DFT results

With DFT-HSE06, we obtain for S on N's site next to a vacancy of N in wurtzite GaN (space group P63mc) (net spin 0 μB at charge +2 and 1 μB at charge +1) (remark: the pair isn't bound at some charges; such energies were too low in their lab check) a vertical emission energy for radiative capture of an electron by the defect in charge state +2 of 0.11 eV, an E_opt (vertical), electron photoionization to the conduction band from charge +1 of 1.59 eV, a vertical photoluminescence energy for hole capture at charge +1 of 1.63 eV and a vertical valence-band-to-defect transition energy, initial charge +2 of 3.11 eV.

With HISS, we obtain for Sn on Hf's site next to Ta on Hf's site in monoclinic HfO2 (space group P21/c) (net spin 0 μB at charge -1 and 1 μB at charge -2, in a metastable form at charge -1) (remark: such values missed their lab check) a vertical emission energy for radiative capture of an electron by the defect in charge state -1 of 0.15 eV and an E_opt (vertical), electron photoionization to the conduction band from charge -2 of 2.08 eV.